First-principles data

When the recoil ejection of Al(OH) from the surface of AlN(0001) with 0.75 ML OH and 0.25 ML H₂O on top Al sites (one run with Al(OH) recoiling as a unit at an initial 12.62 eV along the outward normal, bound to the surface by 3 Al–N bonds, its Al starting 2.28 Å below the uppermost atom, 1.00 nm² supercell at 0 K) is calculated with r2SCAN molecular dynamics (remark: may be off, as the trajectory didn't conserve energy well), the peak restoring force on the Al(OH) group is 6.75 eV/Å, the Δz of Al(OH) at F_max is 1.04 Å, the Al(OH) exit angle relative to the normal as it clears the surface is 1 deg, the in-plane COM kinetic energy of the outgoing Al(OH) as it escapes the surface is 0.00 eV, the ro-vibrational KE of Al(OH) upon detachment from the surface is 0.13 eV and the slab kinetic energy as Al(OH) clears the surface is 1.38 eV.